[PET-OMAD-S (machine-learned potential)] monoclinic Cd3ZnTe2Se2 [No. 8], P1 order with 50% unlike pairs: formation energy = -0.5 eV/atom
[r2SCAN] hexagonal ZrNi7 [No. 187]: bulk modulus B_0 = 193 GPa
[MACE-MPA-0 (machine-learned potential)] trigonal SrRuCoO6 [No. 149]: volume = 13 Å³ per atom
[PET-OMAD-S (machine-learned potential)] Li3MoO3Cl3 [R3] (remark: without LO-TO splitting): maximum zone-center phonon frequency (no LO-TO splitting) = 844 cm^-1
[PBEsol] orthorhombic MoFeGa [No. 44], spins 120° spiral: volume = 13 Å³ per atom
[AM05] hexagonal K2Cu [No. 191]: volume = 34 Å³ per atom
[SCAN] monoclinic CsRbNa2Cd2O4 [No. 5], +2.4% biaxial strain in the (001) plane, other dimensions held: theoretical band gap = 1.6 eV
[PET-OMat-S (machine-learned potential)] CaMgNiGa2 [P4/mmm]: bulk modulus B_0 = 57 GPa
[OFR2] tetragonal Zn2PbSe4 [No. 82]: theoretical direct gap E_g,dir = 0.191 eV
[PBEsol] indium phosphide, +2.25% shear strain between [001] and [110]: directional harmonic mean hole mass ⟨1/m_h*⟩⁻¹ = 0.120 m_e, energy relative to the unstrained structure = 1.763 meV per atom, stress in shear = 0.987 GPa [experimental value: unstrained InP (F-43m): hole mass = 0.6 m_e (298 K, density-of-states)]
[WC] rhombohedral Cd4PbS5 [No. 160]: m_e* = 0.23 m_e
[BLYP] tetragonal VAl4 [No. 87]: near-Fermi-level density of states (DOS, window half-width ≈ 0.2 eV) = 0.586 states/eV per atom
[LDA] tungsten, -0.75% uniaxial strain along [111]: theoretical band gap = 0.0 eV [experimental value: unstrained W (Im-3m): band gap = 0 eV (a metal, no gap)]
[HSE06] tetragonal NbNi2Al5 [No. 139]: formation energy = -0.6 eV/atom
[LDA] monoclinic arsenic telluride [No. 12]: Poisson's ratio ν_H in the Hill approximation = 0.282
[r2SCAN+D3(BJ)] trigonal Hf3SSe5 [No. 157]: calculated density = 7.194 g cm⁻³, mean nearest-neighbour distance = 2.604 Å, lattice constant a = 6.448 Å, unit-cell edge length c = 6.170 Å, average distance from the Hf site to its 6 nearest neighbors = 2.641 Å
[PBEsol] rhombohedral Sc6WO12 [No. 148], -1% uniaxial strain along [1-100]: directional harmonic mean hole mass ⟨1/m_h*⟩⁻¹ = 1.102 m_e, energy relative to the unstrained structure = 0.668 meV per atom, σ (uniaxial, tension positive) = -1.718 GPa
[r2SCAN] NiCu6 [C2/m]: near-Fermi-level density of states (DOS, window half-width ≈ 0.2 eV) = 0.405 states/eV per atom
[HISS+SOC] tetragonal LuCdSn2 [No. 129]: near-Fermi-level density of states (DOS, window half-width ≈ 0.2 eV) = 0.372 states/eV per atom
[r2SCAN] tetragonal Ti4CuAl [No. 123], +0.75% biaxial strain in the (110) plane: volume = 16 Å³ per atom
[r2SCAN+D3(BJ)] C5H9F4Hg2NO2 [P1]: formation energy = -0.7 eV/atom
[r2SCAN] cubic RuRhP [No. 216]: bulk modulus B_0 = 253 GPa
[PBEsol] monoclinic Pb4ZnSeTe4 [No. 8]: volume = 31 Å³ per atom
[HSE06+D3] orthorhombic fluorine [No. 69], at 4 GPa (remark: doubtful): directional harmonic mean hole mass ⟨1/m_h*⟩⁻¹ = 2.807 m_e